DFT results

* TiTaAlC (P-3m1): r2SCAN phonon-induced electrical resistivity parallel to the basal plane at 300 K 12.90 μΩ·cm, c-axis electron-phonon resistivity at 300 K 79.01 μΩ·cm, dimensionless electron–phonon coupling λ<sub>el</sub>-ph 0.190, electron mean free path λ (300 K) 13.30 nm